Task: estimate the r²SCAN result for ThOs2P2(113) (P4/nmm, no. 129).
Answer: E_surf 1.8 J/m²

Q: What does r2SCAN+U+rVV10 give for LiNiF6 (R-3, no. 148)?
A: The E_f is -1.7 eV atom⁻¹.

Q: What does DD-r2SCANH with spin-orbit coupling give for aluminium molybdate (Al2Mo3O12) (R-3c, no. 167)?
A: The difference between the lowest direct and fundamental band gaps (E_dir − Eg) in DD-r2SCANH is 0.05 eV.

Q: What does r²SCAN give for Heusler YAu2In?
A: The compression modulus is 102 GPa.

Q: What does r²SCAN give for Zr3AsN3 (C2/m, no. 12)?
A: The E_f is -1.7 eV atom⁻¹.

Task: estimate the r2SCAN+rVV10 result for NiSnF8 (Imm2, no. 44).
Answer: magnetic moment per atom 0.0 μ_B/atom

Task: estimate the r²SCAN result for Bi2CoIrSe2(001) (P2_1, no. 4).
Answer: adsorption energy of CO calculated with the r²SCAN functional -2.01 eV

When Sr2Fe2O5 (Ima2) is measured, the formation enthalpy is -509.6 kcal/mol, or -2.455 eV/atom (298 K).
Q: What does r²SCAN give for brownmillerite Sr2Fe2O5 (Ima2, no. 46)?
A: The E_f is -2.4 eV atom⁻¹.

Task: estimate the r2SCAN+rVV10 result for the (0001) surface of MnTa3S6 (P6322).
Answer: E_surf 0.8 J/m²

Task: estimate the the study of doping limits (r2SCAN, against HSE06's band edges) result for sulvanite-type copper vanadium telluride.
Answer: p-type pinning energy relative to the VBM -0.31 eV and n-type Fermi-level pinning position below the conduction band edge -0.15 eV

Task: estimate the r2SCAN+rVV10 result for Y3ScSb4 (Pm-3m).
Answer: magnetic moment per atom 0.0 μ_B/atom

Task: estimate the HSEsol result for Li8HgSn11Br32 (C2/m, no. 12).
Answer: theoretical electronic band gap Eg with SOC included 2.77 eV, ρ 4.21 g/cm^3 and energy above the lowest-energy combination of other phases 48 meV per atom

Q: What does GGA-PBEsol give for Y5Se2S5 (C2/m)?
A: The compression modulus is 80 GPa.

Task: estimate the r²SCAN result for Pd5AgAu3In (P4/mmm, no. 123).
Answer: shear modulus μ 34 GPa and elastic modulus 96 GPa

Task: estimate the DFT-LDA result for Sc2ZrWRu4 (R-3m, no. 166).
Answer: ρ 10.41 g/cm^3, energy above the lowest-energy combination of other phases 5 meV per atom and density of states at the Fermi energy 0.13 per eV per atom

Task: estimate the HSE result for NbS2Br2 (C2/m, no. 12).
Answer: theoretical Eg^dir 2.42 eV

Task: estimate the r²SCAN result for CuZn2Al3O8 (R-3m, no. 166).
Answer: magnetic moment per atom 0.0 μ_B/atom

Measurements on HfO2 (phase not stated) find a smallest direct gap of 5.9 eV and a density of 10.108 g/cm³ (X-ray diffraction).
Q: What does HSE give for anatase HfO2 (I41/amd)?
A: The theoretical Eg^dir is 6.39 eV, the ρ is 8.30 g/cm^3 and the energy above the lowest-energy combination of other phases is 9 meV per atom.

Q: What does r2SCAN+rVV10 give for Sr2TiGeO6 (P4/mmm, no. 123)?
A: The ρ is 5.71 g/cm^3, the energy above the lowest-energy combination of other phases is 22 meV per atom and the crystal binding energy relative to isolated atoms is 6.04 eV atom⁻¹.

Task: estimate the r2SCAN+rVV10 result for Cs2MgS3 (P2_1/c, no. 14).
Answer: average volume per atom 32 Å3/atom

Task: estimate the r2SCAN+rVV10 result for PtTcP8F24(211) (P-43m, no. 215) (remark: perhaps lowered by a distortion).
Answer: E_surf 0.1 J/m²

Q: What does r²SCAN give for ZrNb5C6 (C2/m)?
A: The Wulff shape elongation is 1, the flatness of the Wulff polyhedron is 1, the area-weighted mean surface energy from the Wulff construction is 1.59 J/m², the formation energy E_f of 5 nm NPs is -0.533 eV atom⁻¹ and the Wadell sphericity of the Wulff polyhedron is 0.81.

Task: estimate the r²SCAN result for La3AlO6 (Cmc2_1, no. 36).
Answer: shear modulus μ 49 GPa and elastic modulus 130 GPa

Task: estimate the r2SCAN+rVV10 result for CaHf3N4 (Pm-3m, no. 221).
Answer: magnetic moment per atom 0.0 μ_B/atom